| compound | symmetry | method | result |
|---|---|---|---|
| MnSrSi₄O₁₀ | P4/ncc | r2SCAN+U | largest spin moment within a sphere 4.12 μB; best other order less best altermagnet -0.1 meV per magnetic atom |
| NiFeP | P-62m | DFT (r2SCAN) | largest spin moment within a sphere 2.63 μB |
| Ga₃CoTi₁₂ | Pmm2 | DFT (r2SCAN) | largest spin moment within a sphere 1.48 μB |
| RhMnBaAs₂ | I-4m2 | DFT (r2SCAN) | largest spin moment within a sphere 3.56 μB |
| TlCrTe2 | P-3m1 | r2SCAN+rVV10 | largest spin moment within a sphere 3.25 μB |
| VTa₂Sr₃O₉ | P-3m1 | r2SCAN+U | largest spin moment within a sphere 1.97 μB |
| GaCrRh₂ | P4/mmm | DFT (r2SCAN) | largest spin moment within a sphere 3.11 μB |
| cubic Mn-I boracite (Mn₃B₇O₁₃I) | - | r2SCAN+U | largest spin moment within a sphere 4.21 μB; mean spin splitting in the top 1 eV of filled states 0.002 eV; mean spin splitting in the bottom 1 eV of empty states 0.002 eV; best other order less best altermagnet 4.8 meV per magnetic atom |